Calculated properties

SrSnS2 (No. 11)
functional: PBEsol
remark: doubtful
ε_∞ (isotropic average): 12.13
isotropically averaged refractive index n(λ → ∞): 3.483